Simulation summary

rev-vdW-DF2 with spin-orbit coupling predicts that 4-layer GaSe with AbbA CaaC AccA CaaC stacking (bottom-up stacking notation, uppercase anions) (remark: not checked against measurements) has a share of the conduction band minimum on layer 1 from the bottom of 21 %, a share of the conduction band minimum on layer 2 from the bottom of 29 %, a share of the conduction band minimum on layer 3 from the bottom of 29 % and a share of the conduction band minimum on layer 4 from the bottom of 22 %.